{"formula": "Sb2SSe2", "sg": "Pnnm", "xc": "PBEsol", "Debye temperature (elastic) [K]": 222.3}
{"formula": "rhombohedral ordered ScSe₀.₅Te₀.₅", "sg": "R3̄m", "xc": "PBEsol", "Debye temperature (elastic) [K]": 306.7}
{"formula": "monoclinic BaSrHf₃Se₈", "sg": "Cm", "xc": "PBEsol", "Debye temperature (elastic) [K]": 168.2}
{"formula": "OsNi5", "sg": "Cmmm", "xc": "PBEsol", "Debye temperature (elastic) [K]": 467.7}
{"formula": "tetragonal AuInS₂", "sg": "P4₂/m", "xc": "PBEsol", "Debye temperature (elastic) [K]": 105.9}
{"formula": "trigonal ordered LiNbSe₁.₅Te₀.₅", "sg": "P3m1", "xc": "LDA", "Debye temperature (elastic) [K]": 346.6}
{"formula": "rhombohedral CuSiAsS", "sg": "R3m", "xc": "r2SCAN", "Debye temperature (elastic) [K]": 393.8}
{"formula": "rhombohedral CaSnSe₂", "sg": "R3̄m", "xc": "PBEsol", "Debye temperature (elastic) [K]": 272.5}